We ran r2SCAN on BST50 [I4mm] (biaxially strained by -2.4% in the (001) plane) (remark: doubtful) and found that its harmonic mean of the directional hole effective masses is 1.242 m0.